Simulation summary

| Crystal | System | Functional | Remark | Result |
|---|---|---|---|---|
| amorphous SiOₓ with x = 1.75 (modelled as Si40O70) | reaction Si-Si + NH3 → Si-NH2 + H-Si of one molecule with one Si-Si bond, at one 2.35 Å bond picked as typical, with the attacked Si bonded to 3 O and 1 Si, and the leaving Si to 3 O and 1 Si at angles of 102°, 103° and 132° to the bond | r²SCAN+rVV10 | barely checked against measurements; the glass is a bond-switching model; other bonds change too; probably about 0.2 eV too low, to judge by coupled cluster on molecules | ΔE‡ (relative to the separated gas molecule and glass) 2.36 eV; ETS − E(lowest state of the molecule beside the bond) 2.94 eV |
| surface step Rh(acac)(CO)2* → Rh(acac)(CO)* + CO* on Al-precovered Rh(111) (11.4 Al/nm²) | 1.57 nm² cell, acac: acetylacetonate | RPBE//rev-vdW-DF2 | the layer has a lower arrangement that the search missed; the surface itself rearranges; the search may have missed a lower arrangement of the layer; it binds differently on the clean surface | ETS(covered) − ETS(clean), both relative to the gas phase -1.05 eV |